Calculated properties

1. gaseous TeHEt: PBE0-D3(BJ) distance from the central Te to the ligand H atom 1.659 Å, distance from the central Te to the ligand C atom 2.153 Å, IAO charge on the central Te 0.12 e, central-atom Te charge from Bader charge analysis 0.39 e